α-Co (P6₃/mmc), substitutional platinum dopant, on 1 of 36 sublattice sites; r2SCAN; electronic DOS in a window of about ±0.4 eV centered on the Fermi energy: 0.797 states/eV per atom; spin polarization near E_F: -66.18 %; net spin magnetisation per cell: 60.01 Bohr magnetons; max. atomic spin moment m_s: 1.860 Bohr magnetons
Suzuki-type Li₆VCl₈, neutral chlorine vacancy defect (6-fold site), periodic cell with 30 atoms; r2SCAN; net spin magnetisation per cell: 6.999 Bohr magnetons; max. atomic spin moment m_s: 2.643 Bohr magnetons
RuFeNiAl (F4̄3m), iridium atom occupying a ruthenium lattice site, on 1 of 8 sublattice sites; PBE; net spin magnetisation per cell: 32.48 Bohr magnetons; max. atomic spin moment m_s: 2.983 Bohr magnetons
TaVNbWO8 (Imm2); WC; electronic DOS in a window of about ±0.4 eV centered on the Fermi energy: 0.353 states/eV per atom
B19 TiPt (Pmma), (100) surface, 6.9 Å film; PBEsol (remark: doubtful: it includes the strain energy of another functional's geometry); surface formation energy: 2.15 J m⁻²
HfTi7Si8 (Pm), neutral Si vacancy (site 7 of 8), 32-atom cell; PBE; electronic DOS in a window of about ±0.4 eV centered on the Fermi energy: 0.533 states/eV per atom
(001)-oriented alpha-cristobalite GeO₂ surface, 18.0-Å-thick slab; PBE (remark: doubtful: it includes the strain energy of another functional's geometry); surface formation energy: 1.37 J m⁻²
TiSSe (P3̄m1); LDA; electronic DOS in a window of about ±0.4 eV centered on the Fermi energy: 0.307 states/eV per atom
Hf₆NiSb₂ (P6̄2m); PW91; electronic DOS in a window of about ±0.4 eV centered on the Fermi energy: 0.620 states/eV per atom
(112̄0)-oriented SnGe₃ surface (P3m1), 4.2 Å layer with hydrogen surface passivation; PBE; surface energy referenced to the bulk and molecular H₂: 0.309 J m⁻²
Sc4InN5 (C2/m), C substituting for N (next to 1 In and 5 Sc), 1 in 15; LDA; theoretical widest DOS gap near the Fermi level E_F: 0.501 eV; theoretical HOMO-LUMO energy gap ΔE_HL: 0.000 eV
zinc-blende AlP (F4̄3m); PBE; highest Γ-point phonon frequency of the simulation cell: 426.6 cm⁻¹
(001)-oriented MgO surface, 4.2-Å-thick slab; PW91; ionization potential: 5.31 eV [experimental value: MgO (Fm-3m): ionisation energy = 6.7 eV (MIES)]
(112̄0)-oriented YNbN₂S surface (P6̄m2), 7.3-Å-thick slab; revPBE; electron affinity: 4.60 eV
Ni5Ag2 (C2/m), (100) surface, 15.3 Å film; PBE; workfunction: 4.71 eV
Sb₂OTe₂ (C2/m), 2D form, 1 layer thick; HSE06; ionization potential: 4.98 eV